Calculated properties

| crystal | space group | method | volume [Å³/atom] |
|---|---|---|---|
| CaCd3 | Pm-3m | PBEsol | 23.6 |